Simulation summary

## GdCr3(BO3)4 in R32
r²SCAN+U results
energy of formation: -2.8 eV per atom

## NbYBa$_{2}$O$_{6}$ in I4/m, no. 87
r²SCAN results
energy of formation: -3.4 eV per atom

## LiOsF6 in R-3
r²SCAN results
energy of formation: -2.4 eV per atom

## IrCuSr$_{3}$O$_{6}$ in C2/c, no. 15
r²SCAN results
energy of formation: -2.1 eV per atom